Computed values

crystal	space group	functional	density [g/cm³]	cohesive energy [eV/atom]	states at Fermi level [per eV per atom]
ThRu₃C	Pm-3m	r2SCAN meta-GGA	12.18	6.79	0.378